Calculated properties

crystal & space group & case & functional & energy difference ΔE with respect to the unstrained lattice [meV atom⁻¹] & average in-plane normal stress (+ tensile, − compressive) [GPa] \\
\hline
tetragonal Ba2TiSnO6 (barium titanium tin oxide) & P4/mmm & +1.5% equibiaxial strain in (110) & rigid-ion Morse (force field) & 4.429 & 3.441 \\